Calculated properties

Crystal & Symmetry & Case & Theory & Remark & Result \\
\hline
alpha-quartz SiO$_2$ & P3$_2$21, no. 154 & Al$_\text{Si}$–Vac$_\text{O}$ pair, in its lowest form at each charge & HSE06 & not checked against measurements & P$_{min}$ (q = +1, E$_F$ at VBM), lowest principal value of the elastic dipole tensor P$_{ij}$ (P > 0 for expansion) -3.7 eV; second-largest principal value of the elastic dipole tensor P$_{ij}$ at q = +1 with the Fermi level at the valence band edge (positive sign for expansion) 2.2 eV; P$_1$ in the +1 charge state for E$_F$ = E$_v$ (elastic dipole principal values ordered P$_1$ ≥ P$_2$ ≥ P$_3$, positive for dilatation of the crystal) 5.2 eV \\
α-Al$_2$O$_3$ & R-3c, no. 167 & H$_\text{i}$–O$_\text{i}$ pair, in its lowest form at each charge & HSE06 & not checked against measurements & P$_{min}$ (q = -1, E$_F$ at VBM), lowest principal value of the elastic dipole tensor P$_{ij}$ (P > 0 for expansion) 10.6 eV; second-largest principal value of the elastic dipole tensor P$_{ij}$ at q = -1 with the Fermi level at the valence band edge (positive sign for expansion) 17.5 eV; P$_1$ in the -1 charge state for E$_F$ = E$_v$ (elastic dipole principal values ordered P$_1$ ≥ P$_2$ ≥ P$_3$, positive for dilatation of the crystal) 33.1 eV \\
4H-SiC & P6$_3$mc, no. 186 & C$_\text{Si}$–O$_\text{i}$ pair, in its lowest form at each charge & HSE06 & not checked against measurements & minimum principal component of the elastic dipole tensor for q = 0 (positive = expansive) -12.6 eV; middle principal value of the elastic dipole tensor P$_{ij}$ at q = 0 (positive = expands the crystal) -7.0 eV; largest eigenvalue of the defect force-dipole tensor at charge 0 (positive when the defect expands the lattice) 15.1 eV \\
C11b MoSi$_2$ & - & Al$_\text{Mo}$ & RPBE & not checked against measurements & lowest principal elastic dipole moment (positive sign: defect expands the lattice) 1.2 eV; second-largest principal component of the elastic dipole tensor (positive if the defect expands the lattice) 6.2 eV; largest principal value of the elastic dipole tensor (positive for lattice expansion) 6.2 eV \\
wurtzite GaN & P6$_3$mc, no. 186 & Mg$_\text{Ga}$–Vac$_\text{N}$ pair, in its lowest form at each charge & DD-r2SCAN & not checked against measurements & P$_{min}$ (q = +2, E$_F$ at VBM), lowest principal value of the elastic dipole tensor P$_{ij}$ (P > 0 for expansion) 10.3 eV; second-largest principal value of the elastic dipole tensor P$_{ij}$ at q = +2 with the Fermi level at the valence band edge (positive sign for expansion) 17.2 eV; P$_1$ in the +2 charge state for E$_F$ = E$_v$ (elastic dipole principal values ordered P$_1$ ≥ P$_2$ ≥ P$_3$, positive for dilatation of the crystal) 19.3 eV \\
ZnGaInO$_4$ & P2/m, no. 10 & Zn$_\text{In}$, with its cations ordered, in its lowest form at each charge & HSE06 & the supercell may bias an open shell's anisotropy; not checked against measurements & P$_{min}$ (q = +1, E$_F$ at VBM), lowest principal value of the elastic dipole tensor P$_{ij}$ (P > 0 for expansion) -7.5 eV; second-largest principal value of the elastic dipole tensor P$_{ij}$ at q = +1 with the Fermi level at the valence band edge (positive sign for expansion) -2.6 eV; P$_1$ in the +1 charge state for E$_F$ = E$_v$ (elastic dipole principal values ordered P$_1$ ≥ P$_2$ ≥ P$_3$, positive for dilatation of the crystal) 2.2 eV \\
m-HfO$_2$ & - & Cu$_\text{i}$, in the lowest form on its migration path & r2SCAN & a rival form or path lies close; the supercell may bias an open shell's anisotropy; not checked against measurements & P$_{min}$ (q = +2, E$_F$ at VBM), lowest principal value of the elastic dipole tensor P$_{ij}$ (P > 0 for expansion) 1.9 eV; second-largest principal value of the elastic dipole tensor P$_{ij}$ at q = +2 with the Fermi level at the valence band edge (positive sign for expansion) 9.4 eV; P$_1$ in the +2 charge state for E$_F$ = E$_v$ (elastic dipole principal values ordered P$_1$ ≥ P$_2$ ≥ P$_3$, positive for dilatation of the crystal) 13.5 eV \\
beta-Si$_3$N$_4$ & - & Ir$_\text{i}$, in its lowest form at each charge & r2SCAN & not checked against measurements & P$_{min}$ (q = -1, E$_F$ at VBM), lowest principal value of the elastic dipole tensor P$_{ij}$ (P > 0 for expansion) -5.8 eV; second-largest principal value of the elastic dipole tensor P$_{ij}$ at q = -1 with the Fermi level at the valence band edge (positive sign for expansion) 13.6 eV; P$_1$ in the -1 charge state for E$_F$ = E$_v$ (elastic dipole principal values ordered P$_1$ ≥ P$_2$ ≥ P$_3$, positive for dilatation of the crystal) 17.5 eV \\
diamond cubic Si & Fd-3m, no. 227 & Hf$_\text{i}$, in its lowest form at each charge & r2SCAN & the spin is unsure & minimum principal component of the elastic dipole tensor for q = 0 (positive = expansive) 6.5 eV; middle principal value of the elastic dipole tensor P$_{ij}$ at q = 0 (positive = expands the crystal) 6.8 eV; largest eigenvalue of the defect force-dipole tensor at charge 0 (positive when the defect expands the lattice) 6.8 eV \\
B4 ZnO & - & Sb$_\text{Zn}$, in its lowest form at each charge & HSE06 & not checked against measurements & P$_{min}$ (q = +3, E$_F$ at VBM), lowest principal value of the elastic dipole tensor P$_{ij}$ (P > 0 for expansion) 12.9 eV; second-largest principal value of the elastic dipole tensor P$_{ij}$ at q = +3 with the Fermi level at the valence band edge (positive sign for expansion) 20.7 eV; P$_1$ in the +3 charge state for E$_F$ = E$_v$ (elastic dipole principal values ordered P$_1$ ≥ P$_2$ ≥ P$_3$, positive for dilatation of the crystal) 20.7 eV \\
bixbyite In$_2$O$_3$ & Ia-3, no. 206 & N$_\text{i}$, in its lowest form at each charge & HSE06 & the supercell may bias an open shell's anisotropy; not checked against measurements & P$_{min}$ (q = +2, E$_F$ at VBM), lowest principal value of the elastic dipole tensor P$_{ij}$ (P > 0 for expansion) 7.2 eV; second-largest principal value of the elastic dipole tensor P$_{ij}$ at q = +2 with the Fermi level at the valence band edge (positive sign for expansion) 13.8 eV; P$_1$ in the +2 charge state for E$_F$ = E$_v$ (elastic dipole principal values ordered P$_1$ ≥ P$_2$ ≥ P$_3$, positive for dilatation of the crystal) 19.4 eV \\
monoclinic Ga$_2$O$_3$ & - & Mg$_\text{Ga}$, in its lowest form at each charge & r2SCAN & not checked against measurements & P$_{min}$ (q = -1, E$_F$ at VBM), lowest principal value of the elastic dipole tensor P$_{ij}$ (P > 0 for expansion) 3.1 eV; second-largest principal value of the elastic dipole tensor P$_{ij}$ at q = -1 with the Fermi level at the valence band edge (positive sign for expansion) 3.7 eV; P$_1$ in the -1 charge state for E$_F$ = E$_v$ (elastic dipole principal values ordered P$_1$ ≥ P$_2$ ≥ P$_3$, positive for dilatation of the crystal) 3.8 eV \\
monoclinic ZrO$_2$ & - & Ru$_\text{i}$, in the lowest form on its migration path & HSE06 & a rival form or path lies close; the supercell may bias an open shell's anisotropy; not checked against measurements & P$_{min}$ (q = +4, E$_F$ at VBM), lowest principal value of the elastic dipole tensor P$_{ij}$ (P > 0 for expansion) 0.0 eV; second-largest principal value of the elastic dipole tensor P$_{ij}$ at q = +4 with the Fermi level at the valence band edge (positive sign for expansion) 21.2 eV; P$_1$ in the +4 charge state for E$_F$ = E$_v$ (elastic dipole principal values ordered P$_1$ ≥ P$_2$ ≥ P$_3$, positive for dilatation of the crystal) 28.5 eV \\